| Crystal | Space group | System | Method | Result | observed |
|---|---|---|---|---|---|
| K6FeW2O12 | C2/m, no. 12 | - | r2SCANh | computed E_gap 3.2 eV | - |
| Co2SnAs | P21/c, no. 14 | (011) slab | r2SCAN+rVV10 | work function Φ 4.8 eV | - |
| Be2Ge2AsP3 | Pc, no. 7 | - | r²SCAN | ΔEf -0.3 eV atom⁻¹ | - |
| RuInGa2 | P42/mnm | (111) surface | r2SCAN+rVV10 | γ_surf 1.4 J/m2 | - |
| triclinic copper tungstate | P-1, no. 2 | - | r2SCAN+U+rVV10 | computed E_gap 1.2 eV | band gap = 2.25 eV |
| Ho2ZrOs2Si3 | Cmcm, no. 63 | - | r²SCAN | average formation energy E_f for a vacancy set 2.25 eV | - |
| strontium metatantalate | Pnma, no. 62 | (010) slab | r²SCAN | r2SCAN E_ads(CH4, molecular) -0.21 eV | - |
| HfTiC | F-43m, no. 216 | - | r²SCAN | modulus of elasticity in shear 80.1 GPa; Young modulus 203 GPa | - |
| TlLaMgTeO6 | P4/nmm, no. 129 | - | r2SCAN+rVV10 | volume per atom 13 A^3/atom | - |
| CsTlZnB2O5 | P-1, no. 2 | - | r²SCAN | net spin moment 0.0 μ_B/atom | - |
| VCo2B4 | Immm, no. 71 | (141) slab, non-spin-polarized | r²SCAN | work function Φ 4.8 eV | - |
| AgTaF8 | Cmcm, no. 63 | - | DD-RSH-CAM with spin-orbit coupling | computed E_gap 6.1 eV | - |